The etch step (*O)SiF3 + ClF3(g) → *OClF2 + SiF4(g) (ClF3 breaking the last Si-O back bond; once the site has reacted with 1 HF) on amorphous SiO2 with a surface F coverage of 4.1 nm⁻² (reaction site: Si, initial bonds to F: 1.56, 1.57 and 1.57 Å, to O: 1.61 Å, bond broken: 1.61 Å, cell area: 1.45 nm²) was studied in rev-vdW-DF2//r2SCAN+rVV10 (remark: r2SCAN+rVV10 missed its lab check on barriers; a lower path may exist; one patch of a glass that a learned potential made; one site of one small amorphous model; the surface is metastable, as it has a lower form), where its activation barrier (from the adsorbed state) equals 0.40 eV, its transition-state energy (relative to the separated reactants) equals 0.22 eV and its overall barrier (largest rise from any state to a later one, desorption included) equals 0.40 eV.
the reaction SiH2Cl* → SiHCl* + H* on Sc/Si-terminated ScSi(010) (axes c < a < b) was studied in harmonic transition-state theory on rev-vdW-DF2 (remark: this method missed its lab check on barriers; no saddle, as the path falls straight to the products), where its log10 of the forward rate constant in s⁻¹ (200 °C) equals 11.8, its log10 of the forward rate constant in s⁻¹ (300 °C) equals 11.8, its log10 of the forward rate constant in s⁻¹ (400 °C) equals 11.8 and its log10 of the backward rate constant in s⁻¹ (300 °C, per site at unit coverages) equals 12.4.
t-phase HfO2 (P42/nmc) with 12.5% Yb (cation-site basis) and 3.12% compensating O vacancies (O-site basis) (fully relaxed Hf28Yb4O62 supercell, one special quasi-random structure) was studied in DFT-r2SCAN (remark: not checked against measurements; the tetragonal cell is distorted, and is tetragonal only on average), where its shortest edge of the pseudocubic cell equals 5.115 Å, its middle edge of the pseudocubic cell equals 5.117 Å and its longest edge of the pseudocubic cell equals 5.123 Å.
The reaction Cl* + SiH4 → H* + SiH3Cl on Si0.5Ge0.5(100)-2×1 surface with one chlorine atom bonded to each end of every dimer (1.22 nm² periodic slab model) was studied in optB88-vdW//r2SCAN+rVV10 (remark: r2SCAN+rVV10 missed its lab check on barriers; one random arrangement of the alloy), where its activation barrier (from the adsorbed state) equals 1.24 eV and its transition-state energy (relative to the separated reactants) equals 1.05 eV.
Within r2SCAN+rVV10, the band of the Ga-O stretch of OH2 bonded to Ga (mixed with the torsion of OH bonded to Ga; 3 modes per cell) on GaN(0001), with OH on three in four of the top Ga atoms and H2O on the rest (1.0 nm² cell) (remark: the slab has an unscreened polarization field) is found to have a harmonic wavenumber (intensity-weighted mean) of 479 cm-1 and a harmonic wavenumber with D in place of H of 470 cm-1.
polar orthorhombic (Pca21) ZrO2 with Bi on 12.5% of the cation sites and compensating vacancies on 3.12% of the O sites (stress-free, one quasi-random Zr28Bi4O62 cell) was studied in r2SCAN+rVV10, where its density equals 6.478 g/cm³ and its effective polar phonon frequency equals 279 cm-1.
Within ωB97M-V//ωB97X-D3(BJ), gaseous TiH2Cl (name: chlorodihydridotitanium) is found to have a Ti 3d share of the extra electron's orbital in the relaxed anion of 97 % and a root-mean-square radius of the extra electron's orbital in the relaxed anion of 1.1 Å.
Within B3LYP-D4/C-PCM, the aqueous cleavage of the Si-F bond of Si(OH)3-F by water (helped by F⁻) (3 further explicit waters, etchant at 1 mol/L, associative path) (remark: this method missed its lab check) is found to have a Gibbs energy rise at 25 °C (between the two points that set ωB97M-V's barrier) of 50.4 kJ/mol.